F_O in a-InGaZnO₄, oxygen site, nearest neighbors in the defect-free cell: Ga 1.89 Å, Zn 2.07 Å, In 2.13 Å, Zn 2.15 Å by DD-PBE0 (remark: a learned potential made the glass; not checked against measurements; one site in one model; includes a lasting rearrangement of the glass) => charge-state transition level (+/−) under the CBM -0.20 eV
an O vacancy holding two H in amorphous In-Ga-Zn oxide (In:Ga:Zn = 1:1:2), mean over sites by HISS (remark: a learned potential made the glass; not checked against measurements) => charge-state transition level (2+/0) under the CBM 0.03 eV, thermodynamic transition level ε(+2/0) measured downwards from the CBM, after any downhill hop in each charge state 0.06 eV
missing oxygen atom in amorphous In-Ga-Zn oxide with In, Ga and Zn in the atomic ratio 1:2:1, N = 171 atoms, sample 7 by DD-PBE0 (remark: a learned potential made the glass; not checked against measurements) => energy of the conduction band minimum relative to the (+2/0) transition level, between each charge state's most favourable site 0.28 eV
O at an interstitial site in amorphous In-Ga-Zn oxide (In:Ga:Zn = 1:3:6 at. ratio), at a site where it rests at charge 0 as a peroxide ion, with O bonded to Ga at 1.95 Å, Zn at 2.00 Å, Zn at 2.23 Å, and O bonded to In at 2.31 Å, In at 2.36 Å by DFT-r2SCAN (remark: a learned potential made the glass; not checked against measurements, and a related check on crystals missed; the RPA puts such levels lower in energy; one site in one model; includes a lasting rearrangement of the glass) => charge-state transition level (0/2−) under the CBM 0.94 eV